Within DFT (LDA), Si_Al in A15 Mo₃Al [Pm3̄n] (site fraction 1/8) (remark: doubtful: it includes the strain energy of another functional's geometry) is found to have a substitution energy E_sub of -0.3 eV.

Within DFT-PBEsol, a (110)-oriented Mg₂GeO₄ surface [Pbam] (t_film = 8.9 Å) is found to have an electron affinity χ of 3.4 eV.

Within optB88-vdW, Sb substituting for Bi in MgBi2O6 [P42/mnm] (1 in 8) (remark: doubtful: it includes the strain energy of another functional's geometry) is found to have a substitution energy E_sub of -2.2 eV.

Within DFT-HSE06, the (001) surface of Ta2Mn [I4/mmm] (9.7 Å film) (remark: doubtful: it includes the strain energy of another functional's geometry) is found to have an E_surf of 3.4 J/m².

Within DFT-r2SCAN, V_Si⁰ in ordered Sn₀.₅GeSi₁.₅N₄ [R3m] (cell size N_atoms = 28) is found to have a mean outward relaxation of the nearest neighbours around the defect of 0.191 Å and a largest displacement magnitude among host-lattice atoms of 0.286 Å.

The (11-20) surface of SrPtAs [P-6m2] (6.4 Å film) was studied in r²SCAN+SOC (remark: doubtful: it includes the strain energy of another functional's geometry), where its E_surf equals 1.0 J/m².

a (110)-oriented ScZrPtPd surface [F4̄3m] (t_film = 7.0 Å) was studied in DFT-r2SCAN, where its nearest-neighbor distance averaged over all atoms equals 2.762 Å, its extent of the slab's atomic coordinates along the surface normal equals 4.861 Å and its minimum distance between any two atoms equals 2.646 Å.

Within DFT-r2SCAN, Si substituting for Al in Cu9GaAl2 [P4/mmm] (1 in 8) is found to have a lattice constant a of 3.656 Å, a lattice constant c of 10.82 Å, an average distance from the dopant site to its 12 nearest neighbors of 2.545 Å and a relative change in volume per atom of -0.364 %.

Au_Pd in Mg₂YPd [Cmcm] (site fraction 1/6) was studied in DFT-PBEsol, where its mean density of states in a window of roughly ±0.4 eV centred on EF equals 0.569 states/eV per atom.

Ca₂IrInN [P4/mmm] was studied in HISS, where its mean density of states in a window of roughly ±0.4 eV centred on EF equals 0.357 states/eV per atom.

In₃Se₄ [R3̄m] was studied in HSE06+D3(BJ) (remark: doubtful: it includes the strain energy of another functional's geometry), where its E_form equals -0.6 eV/atom.

Within PET-OMat-S (machine-learned potential), YInS2 [R3m] is found to have a volume of 26 Å³/atom.

Within DFT-HSE06, Ga_Co in Co₄Pt₅Ni₄ [P1̄] (site fraction 1/8) is found to have a mean density of states in a window of roughly ±0.4 eV centred on EF of 0.296 states/eV per atom, a degree of spin polarisation around EF of -15.23 %, a net μ_spin per cell of 25.45 μ_B and a maximum local spin moment of 2.427 μ_B.

Within DFT-HSE06, Sc₆O₅ [C2/m] (remark: doubtful: it includes the strain energy of another functional's geometry) is found to have an E_form of -2.7 eV/atom.

Bi substituting for Ta (3-fold site) in Ta2NbN3 [P-6] (1 in 12) was studied in rSCAN (remark: doubtful: it includes the strain energy of another functional's geometry), where its substitution energy E_sub equals 5.8 eV.

a (112̄0)-oriented ordered In₀.₅Ga₀.₅F₃ surface [R3̄] (t_film = 12.9 Å) was studied in r²SCAN+D3(BJ)-ATM, where its E_surf equals 0.9 J/m².